According to r2SCAN-L, ordered ZrMo₀.₅W₀.₅Si (space group C2/m) (remark: doubtful: it includes the strain energy of another functional's geometry) has an energy of mixing from ZrMoSi and ZrWSi in the I4/mmm structure of 0.854 meV/atom.